compound; symmetry; method; largest unsigned sphere-projected magnetic moment among vanadium sites [μB]
LiVCl₄; P1̄; hybrid DFT (HSE06); 1.73